DFT results

Calculations on molybdenum on the aluminum site (Mo_Al) in wurtzite AlN (total spin moment of 0 μB in the +3 charge state and 1 μB in the +2 charge state) with HISS (remark: such values missed their lab check) yield an E(q = +3, Req of q = +2) − E(q = +3, Req of q = +3) of 0.87 eV, an electron–phonon coupling strength (Huang–Rhys factor) in charge state +3, from the geometry of charge state +2 of 12, a ħω_eff, charge state q = +3, along the +3/+2 configuration coordinate of 65 meV, an E(q = +2, Req of q = +3) − E(q = +2, Req of q = +2) of 0.87 eV, an electron–phonon coupling strength (Huang–Rhys factor) in charge state +2, from the geometry of charge state +3 of 12 and a ħω_eff, charge state q = +2, along the +3/+2 configuration coordinate of 63 meV.
With DFT-HSE06, we obtain for Te on O's site in α-Al2O3 (R-3c) (net spin 1 μB at charge +1 and 0 μB at charge 0) (remark: such values missed their lab check) an E(q = +1, Req of q = 0) − E(q = +1, Req of q = +1) of 1.29 eV, an electron–phonon coupling strength (Huang–Rhys factor) in charge state +1, from the geometry of charge state 0 of 29, a ħω_eff, charge state q = +1, along the +1/0 configuration coordinate of 35 meV, an E(q = 0, Req of q = +1) − E(q = 0, Req of q = 0) of 1.40 eV, an electron–phonon coupling strength (Huang–Rhys factor) in charge state 0, from the geometry of charge state +1 of 33 and a ħω_eff, charge state q = 0, along the +1/0 configuration coordinate of 34 meV.
With DD-r²SCAN, we obtain for the vacancy-zirconium pair (V_Si–Zr_Si) in alpha-quartz SiO2 (N↑ − N↓ equivalent to 0 μB at q = -2 and 1 μB at q = -3, higher-lying local minimum at q = -2) (remark: it has rearranged away from the named sites; the same atoms are lower as another defect; a lower electronic state was found; one charge is never the lowest (negative U); an unsure charge correction; such values missed their lab check) an E(q = -2, Req of q = -3) − E(q = -2, Req of q = -2) of 3.86 eV and an E(q = -3, Req of q = -2) − E(q = -3, Req of q = -3) of 5.18 eV.
Calculations on nitrogen on the oxygen site (N_O) in ferroelectric orthorhombic HfO2 (O site with Hf coordination number 3 and average bond distance 2.10 Å, supercell moment 1 μB for charge +2, 0 μB for charge +1, metastable atomic arrangement for charge +1) with DFT-HSE06 (remark: such values missed their lab check) yield an E(q = +2, Req of q = +1) − E(q = +2, Req of q = +2) of 1.25 eV, an electron–phonon coupling strength (Huang–Rhys factor) in charge state +2, from the geometry of charge state +1 of 31, a ħω_eff, charge state q = +2, along the +2/+1 configuration coordinate of 35 meV, an E(q = +1, Req of q = +2) − E(q = +1, Req of q = +1) of 1.23 eV, an electron–phonon coupling strength (Huang–Rhys factor) in charge state +1, from the geometry of charge state +2 of 34 and a ħω_eff, charge state q = +1, along the +2/+1 configuration coordinate of 31 meV.
With DD-r²SCAN, we obtain for the nitrogen-germanium pair (N_i–Ge_Si) in diamond cubic Si (Fd-3m, cubic) (N↑ − N↓ equivalent to 1 μB at q = 0 and 0 μB at q = -1, higher-lying local minimum at q = 0) (remark: such values missed their lab check) an E(q = 0, Req of q = -1) − E(q = 0, Req of q = 0) of 0.13 eV, an electron–phonon coupling strength (Huang–Rhys factor) in charge state 0, from the geometry of charge state -1 of 5.9, a ħω_eff, charge state q = 0, along the 0/-1 configuration coordinate of 22 meV, an E(q = -1, Req of q = 0) − E(q = -1, Req of q = -1) of 0.14 eV, an electron–phonon coupling strength (Huang–Rhys factor) in charge state -1, from the geometry of charge state 0 of 7.8 and a ħω_eff, charge state q = -1, along the 0/-1 configuration coordinate of 18 meV.
With DFT-HSE06, we obtain for fluorine on the oxygen site (F_O) in wurtzite BeO (total spin moment of 1 μB in the 0 charge state and 0 μB in the -1 charge state) (remark: one charge is never the lowest (negative U); such values missed their lab check) an E(q = 0, Req of q = -1) − E(q = 0, Req of q = 0) of 2.46 eV, an electron–phonon coupling strength (Huang–Rhys factor) in charge state 0, from the geometry of charge state -1 of 39, a ħω_eff, charge state q = 0, along the 0/-1 configuration coordinate of 58 meV, an E(q = -1, Req of q = 0) − E(q = -1, Req of q = -1) of 2.29 eV, an electron–phonon coupling strength (Huang–Rhys factor) in charge state -1, from the geometry of charge state 0 of 31 and a ħω_eff, charge state q = -1, along the 0/-1 configuration coordinate of 69 meV.
With HISS, we obtain for cadmium on the titanium site (Cd_Ti) in tetragonal SrTiO3 (I4/mcm, tetragonal) (N↑ − N↓ equivalent to 1 μB at q = +1 and 0 μB at q = 0, higher-lying local minimum at q = 0) (remark: depends on the cell's size; may include a distortion of the host itself; from an extrapolated curve; such values missed their lab check) an E(q = +1, Req of q = 0) − E(q = +1, Req of q = +1) of 1.42 eV and an electron–phonon coupling strength (Huang–Rhys factor) in charge state +1, from the geometry of charge state 0 of 40.
With HISS, we obtain for titanium on the molybdenum site (Ti_Mo) in molybdenite (MoS2) (P6_3/mmc, hexagonal) (total spin moment of 1 μB in the -1 charge state and 0 μB in the -2 charge state) (remark: an unsure charge correction; such values missed their lab check) an E(q = -1, Req of q = -2) − E(q = -1, Req of q = -1) of 0.03 eV, an electron–phonon coupling strength (Huang–Rhys factor) in charge state -1, from the geometry of charge state -2 of 1.2, a ħω_eff, charge state q = -1, along the -1/-2 configuration coordinate of 26 meV, an E(q = -2, Req of q = -1) − E(q = -2, Req of q = -2) of 0.05 eV, an electron–phonon coupling strength (Huang–Rhys factor) in charge state -2, from the geometry of charge state -1 of 1.6 and a ħω_eff, charge state q = -2, along the -1/-2 configuration coordinate of 28 meV.
Calculations on the vacancy-phosphorus pair (V_C–P_Si) in 4H-SiC (Si at the h site, C at the k site, total moment 0 μB for q = +3 and 1 μB for q = +2, metastable geometry for q = +2) with DFT-HSE06 (remark: the pair isn't bound at some charges; such values missed their lab check) yield an E(q = +3, Req of q = +2) − E(q = +3, Req of q = +3) of 0.51 eV, an electron–phonon coupling strength (Huang–Rhys factor) in charge state +3, from the geometry of charge state +2 of 14, a ħω_eff, charge state q = +3, along the +3/+2 configuration coordinate of 32 meV, an E(q = +2, Req of q = +3) − E(q = +2, Req of q = +2) of 0.53 eV, an electron–phonon coupling strength (Huang–Rhys factor) in charge state +2, from the geometry of charge state +3 of 14 and a ħω_eff, charge state q = +2, along the +3/+2 configuration coordinate of 34 meV.
Calculations on vanadium on the magnesium site in periclase (MgO) (total spin moment of 0 μB in the +3 charge state and 1 μB in the +2 charge state) with DFT-r2SCAN (remark: such values missed their lab check) yield an E(q = +3, Req of q = +2) − E(q = +3, Req of q = +3) of 0.98 eV, an electron–phonon coupling strength (Huang–Rhys factor) in charge state +3, from the geometry of charge state +2 of 13, a ħω_eff, charge state q = +3, along the +3/+2 configuration coordinate of 69 meV, an E(q = +2, Req of q = +3) − E(q = +2, Req of q = +2) of 1.02 eV, an electron–phonon coupling strength (Huang–Rhys factor) in charge state +2, from the geometry of charge state +3 of 13 and a ħω_eff, charge state q = +2, along the +3/+2 configuration coordinate of 68 meV.
With DD-r²SCAN, we obtain for a silicon-on-hafnium antisite (Si_Hf) in zircon-type HfSiO4 (total spin moment of 1 μB in the -1 charge state and 0 μB in the -2 charge state) (remark: such values missed their lab check) an E(q = -1, Req of q = -2) − E(q = -1, Req of q = -1) of 1.68 eV, an electron–phonon coupling strength (Huang–Rhys factor) in charge state -1, from the geometry of charge state -2 of 29, a ħω_eff, charge state q = -1, along the -1/-2 configuration coordinate of 52 meV, an E(q = -2, Req of q = -1) − E(q = -2, Req of q = -2) of 1.56 eV, an electron–phonon coupling strength (Huang–Rhys factor) in charge state -2, from the geometry of charge state -1 of 32 and a ħω_eff, charge state q = -2, along the -1/-2 configuration coordinate of 43 meV.
With DFT-HSE06, we obtain for osmium on the indium site (Os_In) in bixbyite In2O3 (In site with O coordination number 6 and average bond distance 2.18 Å, supercell moment 2 μB for charge +3, 3 μB for charge +2, metastable atomic arrangement for charge +3) (remark: such values missed their lab check) an E(q = +3, Req of q = +2) − E(q = +3, Req of q = +3) of 0.77 eV, an electron–phonon coupling strength (Huang–Rhys factor) in charge state +3, from the geometry of charge state +2 of 17, a ħω_eff, charge state q = +3, along the +3/+2 configuration coordinate of 38 meV, an E(q = +2, Req of q = +3) − E(q = +2, Req of q = +2) of 0.89 eV, an electron–phonon coupling strength (Huang–Rhys factor) in charge state +2, from the geometry of charge state +3 of 20 and a ħω_eff, charge state q = +2, along the +3/+2 configuration coordinate of 39 meV.
Calculations on nitrogen on the oxygen site (N_O) in rhombohedral perovskite LaAlO3 (total spin moment of 2 μB in the +1 charge state and 1 μB in the 0 charge state) with DFT-HSE06 (remark: one charge is never the lowest (negative U); the spin is unsure; such values missed their lab check) yield an E(q = +1, Req of q = 0) − E(q = +1, Req of q = +1) of 0.96 eV, an electron–phonon coupling strength (Huang–Rhys factor) in charge state +1, from the geometry of charge state 0 of 26, a ħω_eff, charge state q = +1, along the +1/0 configuration coordinate of 29 meV, an E(q = 0, Req of q = +1) − E(q = 0, Req of q = 0) of 1.08 eV, an electron–phonon coupling strength (Huang–Rhys factor) in charge state 0, from the geometry of charge state +1 of 29 and a ħω_eff, charge state q = 0, along the +1/0 configuration coordinate of 31 meV.
Calculations on platinum on the zinc site (Pt_Zn) in B4 ZnO (total spin moment of 1 μB in the +1 charge state and 0 μB in the 0 charge state) with HISS (remark: the spin is unsure; such values missed their lab check) yield an E(q = +1, Req of q = 0) − E(q = +1, Req of q = +1) of 1.20 eV, an electron–phonon coupling strength (Huang–Rhys factor) in charge state +1, from the geometry of charge state 0 of 33, a ħω_eff, charge state q = +1, along the +1/0 configuration coordinate of 33 meV, an E(q = 0, Req of q = +1) − E(q = 0, Req of q = 0) of 1.18 eV, an electron–phonon coupling strength (Huang–Rhys factor) in charge state 0, from the geometry of charge state +1 of 45 and a ħω_eff, charge state q = 0, along the +1/0 configuration coordinate of 23 meV.
Calculations on an aluminum-vacancy complex (V_C–Al_C) in diamond (C) (total spin moment of 2 μB in the -1 charge state and 1 μB in the -2 charge state) with DFT-r2SCAN (remark: such values missed their lab check) yield an E(q = -1, Req of q = -2) − E(q = -1, Req of q = -1) of 0.04 eV, an electron–phonon coupling strength (Huang–Rhys factor) in charge state -1, from the geometry of charge state -2 of 0.36, a ħω_eff, charge state q = -1, along the -1/-2 configuration coordinate of 99 meV, a ħω_eff, charge state q = -2, along the -1/-2 configuration coordinate of 95 meV and a luminescence band width at 0 K for capture of a hole by the defect with charge -2 of 0.14 eV.
With DFT-HSE06, we obtain for C on Si's site next to a vacancy of N in β-Si3N4 (P63/m) (on the N site with 3 Si neighbours at a mean 1.74 Å, net spin 1 μB at charge 0 and 0 μB at charge -1, in a metastable form at charge 0) (remark: such values missed their lab check) an E(q = 0, Req of q = -1) − E(q = 0, Req of q = 0) of 1.14 eV, an electron–phonon coupling strength (Huang–Rhys factor) in charge state 0, from the geometry of charge state -1 of 16, a ħω_eff, charge state q = 0, along the 0/-1 configuration coordinate of 66 meV, an E(q = -1, Req of q = 0) − E(q = -1, Req of q = -1) of 1.01 eV, an electron–phonon coupling strength (Huang–Rhys factor) in charge state -1, from the geometry of charge state 0 of 12 and a ħω_eff, charge state q = -1, along the 0/-1 configuration coordinate of 74 meV.